crystal; case; theory; remark; initial-state Ga 1s core-level binding energy shift relative to the Ga average in the defect-free film [eV]; initial-state contribution to the Ga 1s binding energy shift, referenced to the same atom with no defect present [eV]
amorphous InGaZnO4; "Ga atom (bonded to 4 O; 3.35 Å from the defect) at an O vacancy (charge +2; the missing O was bonded to 1 Ga and 2 Zn; nearest metals Zn at 2.3 Å, Zn at 3.0 Å, Ga at 3.4 Å, Zn at 3.5 Å and Ga at 3.6 Å)"; r²SCAN; "not checked against measurements; a learned potential made the glass; includes a lasting rearrangement of the glass; without the cell's charged background, about 0.2 eV higher per unit of positive charge; with the core hole its sign may differ"; -0.21; -0.07